| Formula | Case | Method | Remark | Harmonic vibrational wavenumber ν̃ [cm⁻¹] | Harmonic vibrational frequency upon H-to-D isotopic substitution [cm⁻¹] |
|---|---|---|---|---|---|
| amorphous SiO2 with 4.1 OH per nm² | band of the Si-O stretch of OH bonded to Si (mixed with the bend of OH bonded to Si; the higher in wavenumber of 2 such; one mode per cell) at the reacting site before the step O-H* + O-Ru(C5H5)* → (O)2Ru* + CpH (earlier: RuCp2 binds at O-H and loses Cp as CpH), 1.5 nm² cell | r2SCAN+rVV10 | such values missed their lab check in r2SCAN+rVV10; one small patch, and a learned potential made the glass | 1056 | 1007 |